With DFT (r2SCAN), we obtain for the indium aluminum antimonide InAlSb2 (space group P-4m2) (at p = 4 GPa) a min. optical phonon freq. at Γ (imag. as negative) of 44.83 cm-1. With PET-MAD-S 1.6 (machine-learned potential), we obtain for Ge7Si (space group P3m1) ((0001) in-plane biaxial strain of +1%) a min. optical phonon freq. at Γ (imag. as negative) of 50.08 cm-1. With revPBE, we obtain for intermetallic CdZn2 (space group P6/mmm) a min. optical phonon freq. at Γ (imag. as negative) of 81.51 cm-1. With SevenNet-0 (machine-learned potential), we obtain for the gold scandium fluoride AuScF4 (space group R-3m) a min. optical phonon freq. at Γ (imag. as negative) of 49.13 cm-1. With MACE-MPA-0 (machine-learned potential), we obtain for intermetallic Ru2Co2PtAl5 (space group P4mm) a min. optical phonon freq. at Γ (imag. as negative) of 67.53 cm-1. Calculations on intermetallic Mn3PtNi8 (space group C2/m) with MACE-MPA-0 (machine-learned potential) yield a min. optical phonon freq. at Γ (imag. as negative) of 102.2 cm-1. Calculations on Mg2Zn2S3Se (space group P3m1) ((0001) in-plane biaxial strain of -1.6%) with DFT (PBEsol) yield a min. optical phonon freq. at Γ (imag. as negative) of 44.82 cm-1, an average ε_∞ of 5.279 and a directionally averaged long-wavelength refractive index of 2.298. With rVV10, we obtain for 2H-tungsten(IV) telluride (+1.5% strain along the [1-100] axis, no transverse cell relaxation) a min. optical phonon freq. at Γ (imag. as negative) of 20.09 cm-1. With DFT (PBEsol), we obtain for 4H-Ge (space group P63/mmc) (+2.25% biaxial strain in the (10-10) plane, other dimensions held) a min. optical phonon freq. at Γ (imag. as negative) of 47.52 cm-1. Calculations on the magnesium zinc telluride Mg3Zn5Te8 (space group Pm) with MACE-MPA-0+D3(BJ) (machine-learned potential) yield a min. optical phonon freq. at Γ (imag. as negative) of 33.66 cm-1. With DFT (PBEsol), we obtain for willemite-II Si3N4 (space group I-43d) (+2% uniaxial strain along [111], other dimensions held) a min. optical phonon freq. at Γ (imag. as negative) of 272.1 cm-1. With rigid-ion Morse (force field), we obtain for Sc2ZnGeO6 (space group P-6m2) a min. optical phonon freq. at Γ (imag. as negative) of 82.62 cm-1. Calculations on ZrSe2 (zirconium(IV) selenide) (space group P-3m1) (-1% uniaxial strain parallel to [1-100]) with PBE+D3(BJ) yield a min. optical phonon freq. at Γ (imag. as negative) of 99.39 cm-1. Calculations on Ir4GeSi (space group P-6m2) with MACE-MPA-0 (machine-learned potential) yield a min. optical phonon freq. at Γ (imag. as negative) of -143.9 cm-1. Calculations on a sheet of VSe2 (+1.6% biaxial strain in its plane) with DFT (PBEsol) (remark: not the ground state) yield a min. optical phonon freq. at Γ (imag. as negative) of 143.8 cm-1. When unstrained ZnS (zincblende, F-43m) is measured, the electronic permittivity is 5.07. With DFT (PBE), we obtain for 6H-ZnS (space group P63mc) (-4.5% uniaxial strain along [0001], other dimensions held) a min. optical phonon freq. at Γ (imag. as negative) of 40.83 cm-1 and an average ε_∞ of 5.930. With MACE-MPA-0 (machine-learned potential), we obtain for HoOs2Sn2 (space group I4/mmm) a min. optical phonon freq. at Γ (imag. as negative) of 30.51 cm-1. Calculations on Hg2ZnS2Se (space group P3m1) (-3% uniaxial strain along [1-100], other dimensions held) with DFT (PBE) yield a min. optical phonon freq. at Γ (imag. as negative) of 20.85 cm-1. Calculations on intermetallic AgCuAl (space group P3m1) with PET-OMat-S (machine-learned potential) yield a min. optical phonon freq. at Γ (imag. as negative) of 87.93 cm-1. With EAM (force field), we obtain for MoAl2 (space group P4/mmm) (+0.75% biaxial strain in the (001) plane) a min. optical phonon freq. at Γ (imag. as negative) of -52.19 cm-1. With MEAM (force field), we obtain for intermetallic CoAl3 (space group P-6m2) a min. optical phonon freq. at Γ (imag. as negative) of 105.1 cm-1. With PET-OMAD-S (machine-learned potential), we obtain for NaSbSTe (space group Pmm2) a min. optical phonon freq. at Γ (imag. as negative) of -250.5 cm-1. With PET-OMAD-S (machine-learned potential), we obtain for Sc4AlN5 (space group I4/mmm) a min. optical phonon freq. at Γ (imag. as negative) of 81.82 cm-1. With DFT-LDA, we obtain for intermetallic Hf2Ag (space group I4/mmm) a min. optical phonon freq. at Γ (imag. as negative) of 111.7 cm-1.